DFT results

Mo2C (space group Pbcn), O diffusing interstitially, direction of maximum diffusivity [001], in O2 at 1 bar, extrapolated from infinite dilution, compound phases not considered by RPBE + harmonic transition-state theory on rescaled r2SCAN geometries and vibrations (remark: not checked against measurements; the lowest interstitial has a host atom off its site, which may take a high barrier to reach; in the undisturbed crystal it would dissolve less, bind to vacancies more strongly and perhaps move faster; reaching this path from the most stable site may cost more) => base-10 logarithm of the permeability in atoms per meter per second at 100 °C 4.0, base-10 logarithm of the permeability in atoms per meter per second at 400 °C 9.8, base-10 logarithm of the permeability in atoms per meter per second at 800 °C 12.6
Cu2O (space group Pn-3m), H interstitial (H_i), spin magnetic moments of 0 and 1 μB in charge states +1 and 0, respectively, metastable in charge state 0 by DD-r2SCAN (remark: one vibration describes it poorly; such values missed their lab check) => Huang-Rhys parameter for charge state +1, from the relaxed geometry of charge state 0 39, effective phonon energy ħΩ in charge state +1, along the +1/0 configuration coordinate 15 meV, effective phonon energy ħΩ in charge state 0, along the +1/0 configuration coordinate 12 meV, full width at half maximum of the emission band at 0 K for hole capture at charge 0 0.14 eV
homogeneous gas-phase protolytic reaction between WOCl2I2 and HI producing WOClI3 and HCl by r2SCAN-D4//ωB97X-D3(BJ) (remark: the same calculation in ωB97M-V missed its lab check on activation energies) => activation enthalpy at 298 K relative to the separated reactants on the singlet surface 42.3 kJ/mol
SiH2I2* dissociation to SiH2I* + I* on the (10-12) face of Si-terminated TaSi2 carrying 7.9 CH3 per nm², A = 1.53 nm² by r2SCAN+rVV10//rev-vdW-DF2 (remark: not checked against measurements; the surface itself rearranges; an adsorbed state may be short-lived; it may split as it lands; the layer rearranges into a higher form than its reference, and a lower one may exist; the layer has a lower arrangement that the search missed) => reaction energy relative to isolated adsorbed species, without coadsorbate interactions -0.64 eV
reaction MoF5* → MoF4* + F* on Si-terminated tetragonal MoSi2(112) precovered with 3.2 N(CH3)2 per nm², A = 1.24 nm² by harmonic transition-state theory on r2SCAN+rVV10//rev-vdW-DF2 (remark: the same calculation in rev-vdW-DF2 missed its lab check on clean surfaces' barriers; an adsorbed state may be short-lived; it may split as it lands; no saddle, as the path falls straight to the products; may be too fast, as any rise to the separated fragments isn't counted; further bonds break past the saddle) => log10 of the forward rate constant in s⁻¹ at 200 °C 6.5, log10 of the forward rate constant in s⁻¹ at 300 °C 7.5, log10 of the forward rate constant in s⁻¹ at 400 °C 8.3
amorphous InGaO_x (In/Ga = 1/5), O atom (bonded to 1 In and 2 Ga; 3.77 Å from the defect) at interstitial H (charge -1; as a hydroxyl; nearest metals Ga at 2.6 Å, Ga at 2.7 Å, Ga at 2.8 Å, Ga at 2.9 Å and Ga at 3.0 Å) by HSE06 on r2SCAN geometries (remark: such values missed their lab check; a learned potential made the glass; metals trap two of the electrons, and in HSE06 such forms are almost never as stable as charge +1; includes a lasting rearrangement of the glass) => ¹⁷O QCC (C_Q) -5.00 MHz
amorphous InGaO_x (In/Ga = 2/1), In atom (bonded to 6 O; 3.30 Å from the defect) at interstitial H (charge +1; as a hydroxyl; nearest metals In at 2.5 Å, In at 2.6 Å, In at 2.7 Å, In at 2.7 Å and Ga at 3.2 Å) by HSE06 on r2SCAN geometries (remark: such values missed their lab check, which had only other elements; a learned potential made the glass; the sign means little, as η is near 1) => QCC C_Q for In-115 225 MHz
(11-20) surface of AlN, otherwise clean, reaction H2O(g) + H* → OH* + H2(g) (exchange with a surface group; the molecule's H atom bonds to the surface group's H atom, and the rest of the molecule stays on the surface) at a surface Al atom, simulation cell of area 1.07 nm² by r2SCAN+rVV10 (remark: the saddle may be that of another motion; so low a frequency is only rough) => lower bound on the magnitude of the TS imaginary frequency 116 cm^-1
TiB2 (space group P6/mmm), Cd diffusing interstitially by RPBE on r2SCAN geometries (remark: not checked against measurements) => in-plane migration barrier, (001) plane 2.56 eV, Em (3D) 3.00 eV, ΔE (true interstitial − most stable form, on a host atom's site) 2.30 eV, diffusion barrier between interstitial sites, excluding paths that rest on a host atom's site 0.26 eV
the reaction Ni(iPr-dad)* + O* → Ni* + CH3CH(CH3)NCH(O)CHNCH(CH3)CH3* on Ni(111), iPr-dad: 1,4-diisopropyl-1,4-diazabutadiene by RPBE//rev-vdW-DF2 (remark: this method puts whole depositions too far uphill) => reaction energy relative to isolated adsorbed species, without coadsorbate interactions 1.48 eV
ZnO, Ag-vacancy pair (AgZn–VO), charge 0, spin 1/2, about Cs symmetry, nucleus: O with 4 Zn at 1.94 to 2.00 Å, 4.35 Å from the atom with the most spin, mean of 2 alike by DFT-HSE06 (remark: this charge is never the stable one) => PAW-sphere p spin population of the atom 0.019 electrons
InGaZnO4 (amorphous, surface OH: 6.9 nm⁻²), band of the Al-C stretch of CH3 bonded to Al (mixed with the skeletal bend at Al bonded to C and three O; rock of CH3 bonded to Al; one mode per cell) at the reacting site before the step O-AlMe(OiPr)* + H2O → O-Al(OH)(OiPr)* + CH4 (earlier: AlMe2(OiPr) monomer binds at O-H and loses Me as CH4), simulation cell of 1.2 nm² by DFT-PBEsol (remark: such values missed their lab check in r2SCAN+rVV10; one small patch, and a learned potential made the glass) => harmonic normal-mode frequency 661 cm^-1
W substituting for Al at the Σ5 (310)[001] symmetric tilt grain boundary in θ-CuAl2, substituting for Al 2.3 Å from the boundary plane, one solute atom per 0.91 nm² by DFT-r2SCAN (remark: not checked against measurements) => segregation energy from substitutional solution in the CuAl2 bulk (negative when the solute is bound) -0.18 eV
RuTi (space group Pm-3m), Mn on Ru's site, rich limits set by the pure elements or spontaneous vacancies, ignoring other compounds by DFT-r2SCAN (remark: not checked against measurements) => solution energy of Mn under Ru-rich conditions, relative to bulk Mn 1.18 eV, solution energy of Mn under Ti-rich conditions, relative to bulk Mn -0.51 eV
amorphous In-Ga-Zn-O (In:Ga:Zn = 1:4:1), O atom (bonded to 1 In, 1 Ga and 1 Zn; 3.51 Å from the defect) at an O vacancy holding two H (charge +2; as one H on metal and a hydroxyl; the missing O was bonded to 2 Ga and 1 Zn; nearest metals Ga at 1.9 Å, Ga at 2.2 Å, Zn at 2.6 Å, Ga at 3.0 Å and Ga at 3.6 Å) by LAK on r2SCAN geometries (remark: such values missed their lab check; a learned potential made the glass) => ¹⁷O QCC (C_Q) 5.33 MHz
GaN, Al-Fe pair (AlGa–FeGa), charge 0, spin 5/2, about C1 symmetry, nucleus: N with 3 Ga at 1.95 Å and 1 Fe at 1.97 Å, 1.97 Å from the atom with the most spin by DFT-HSE06 => PAW-sphere p spin population of the atom 0.100 electrons
the reaction SiH3N(CH3)2* → SiH2N(CH3)2* + H* on Ni/Si-terminated NiSi(111) precovered with 1.9 acac per nm², 1.54 nm² cell, acac: acetylacetonate by optB88-vdW//rev-vdW-DF2 (remark: the same calculation in rev-vdW-DF2 missed its lab check on clean surfaces' barriers; the saddle has no imaginary mode on a rigid slab) => Ea,app (from the gas-phase reactant) -0.27 eV
HfO2 on Al2O3 (both amorphous), O atom (bonded to 3 Al at 1.72 to 1.83 Å; 2.3 Å from the defect's centre; 2.6 Å into the amorphous Al2O3 from the interface) at an O vacancy (charge 0; 4.2 Å into the amorphous Al2O3 from the interface) in a stack by HSE06 ΔSCF (remark: atoms' shifts narrowly missed their lab check; one small model of the interface) => O 1s BE shift (reference: mean peak position inside the amorphous Al2O3, defect absent) 0.17 eV
monoclinic ZrO2 (space group P2_1/c), Te dopant on an O site (TeO), charge +1, spin 1/2, on the O site with 3 Zr at a mean 2.09 Å, about C1 symmetry, nucleus: O with 3 Zr at 2.11 to 2.37 Å and 1 Te at 2.40 Å, 2.4 Å from the atom with the most spin by PBEsol on HSE06 geometries (remark: this charge is never the stable one) => isotropic ¹⁷O hyperfine constant A_iso -45.8 MHz, anisotropic part b of the ¹⁷O hyperfine interaction (A∥ = a_iso + 2b) -22.6 MHz, ¹⁷O CQ 1.95 MHz, atomic spin population (Voronoi partitioning) 0.148 electrons
RhAl (space group Pm-3m), Fe on Rh's site by optB86b-vdW on r2SCAN geometries (remark: not checked against measurements) => solution energy of Fe relative to bulk Fe and bulk Rh 1.21 eV
Sn_3 adsorbed on pristine CoSi2(111) with an outermost Si-Co-Si trilayer, no chemical reaction with the support by RPBE (remark: the same calculation in r2SCAN+rVV10 missed its lab check) => energy of the non-flat (heaped or upright) geometry referenced to the flat-lying geometry 1.33 eV
decomposition of surface-bound MoCl5 to surface-bound MoCl4 and Cl on Mo(321) with 10.8 coadsorbed NH per nm², A = 1.11 nm² by harmonic transition-state theory on RPBE//rev-vdW-DF2 (remark: the layer rearranges into a higher form than its reference, and a lower one may exist; the saddle has no imaginary mode on a rigid slab; may be too fast, as any rise to the separated fragments isn't counted) => log10 of the forward rate constant in s⁻¹ at 200 °C 9.0, log10 of the forward rate constant in s⁻¹ at 300 °C 9.6, log10 of the forward rate constant in s⁻¹ at 400 °C 10.0
single V atom on S-deficient freestanding monolayer 1T-TiS2, one S atom removed from the top surface by rev-vdW-DF2 on r2SCAN+rVV10 geometries (remark: the same calculation in r2SCAN+rVV10 missed its lab check) => transition-state energy relative to the isolated atom, for passage through the sheet -3.47 eV, energy relative to an adatom on the pristine sheet at the transition state for passing through 1.51 eV
Hf on Mo's site beside O on S's site in free-standing monolayer 2H-MoS2 by r2SCAN+rVV10 + spin-orbit coupling (remark: such values missed their lab check) => (+/0) thermodynamic transition level above the valence band edge -0.25 eV, donor ionization energy (+/0) 1.98 eV, defect level ε(+1/0) with respect to the vacuum level -6.37 eV, acceptor ionization energy (0/-) 0.75 eV, (0/-) thermodynamic transition level below the conduction band edge 0.98 eV, defect level ε(0/-1) with respect to the vacuum level -5.38 eV